Computed values

* TiN(111) slab capped by a complete O plane in place of the next N plane, with one O–H bond per three capping O atoms, surface Ti atom (bonded to 3 O, and to N of the adsorbate; 0.6 Å above the adsorbate-free surface's top heavy atom) beside intact adsorbed NH2, surface coverage 1.08 nm⁻²: RPBE ΔSCF on r2SCAN+rVV10 geometries (remark: its lab check passed, but had no case like this; an idealized termination; at best metastable, as a reacted form is lower; a bond of the surface opens) core-level Ti 2p3/2 binding-energy shift (relative to the substrate's own line) 1.03 eV
* clean C54-TiSi2(001), surface Ti atom (bonded to H and 7 Si, and to C and Ga of the adsorbate; level with the adsorbate-free surface's top heavy atom) beside reacted GaEt3 (split into C4H10Ga (on Si and Ti) and C2H5 (on Si and Ti)), surface coverage 0.64 nm⁻²: RPBE ΔSCF on r2SCAN+rVV10 geometries (remark: its lab check passed, but had no case like this; the thin slab distorts; the surface is metastable, as it has a lower form; other products may be lower) core-level Ti 2p3/2 binding-energy shift (relative to the substrate's own line) 0.44 eV
* clean anatase-TiO2(101) slab, surface Ti atom (bonded to 5 O, and to Cl of the adsorbate; 0.5 Å below the adsorbate-free surface's top heavy atom; one of 3 alike) beside the adsorbed product of the step HfCl3* → HfCl2* + Cl* (earlier: HfCl4 dissociates at its bond to Cl), surface coverage 0.86 nm⁻²: HSE06 ΔSCF on r2SCAN+rVV10 geometries (remark: its lab check passed, but had no case like this; the product may have lower forms; less sure for a transition metal in a compound) core-level Ti 2p3/2 binding-energy shift (relative to the substrate's own line) -0.36 eV